Crystal & Symmetry & Case & Functional & Computed E$_g$ [eV] \\
\hline
SnSi7 & Cm & -0.8% biaxial strain in the (001) plane & B3PW91 & 1.22 \\
ScZrY$_2$P$_2$ & Immm, no. 71 & +1.6% (001) biaxial strain, out-of-plane dimension fixed & r²SCAN+D3(BJ) & 0.00 \\
Au$_9$Pd$_2$Li & P-3m1, no. 164 & - & r²SCAN & 0.00 \\
Ti6PdSn2 & P-62m & - & HSE & 0.00 \\
rubidium lithium sulfate & F-43m, no. 216 & same cell size and shape as CsLiSO$_4$ & SCAN0 & 7.66 \\
Zn3STe2 & P-3m1 & - & HISS & 0.00 \\
ordered Sc$_{0.5}$Ga$_{0.5}$N & R-3m, no. 166 & -2% [0001] uniaxial strain & DD-RSH-CAM & 2.79 \\
Cd$_7$S$_5$Te$_2$ & R3m, no. 160 & - & GGA-PBEsol & 0.00 \\